Within RPBE, diffusion of the interstitial B along the Σ5 (310)[001] symmetric tilt grain boundary in fluorite CoSi2 (remark: not checked against measurements; a path might leave an antisite behind; the defect's lowest form includes an antisite, and might come apart; some host atoms leave their sites in the lowest form) is found to have a minimum migration barrier over directions, relative to the bulk value of -0.58 eV and a migration barrier in the easiest direction minus the bulk's, plus the segregation energy of -1.61 eV.
diffusion of the pair of substitutional Cl and a vacancy on Ru sites along the Σ5 (310)[001] symmetric tilt grain boundary in CsCl-type RuAl was studied in DFT (PBEsol) (remark: not checked against measurements; a path might leave an antisite behind), where its minimum migration barrier over directions, relative to the bulk value equals -0.95 eV and its migration barrier in the easiest direction minus the bulk's, plus the segregation energy equals -3.45 eV.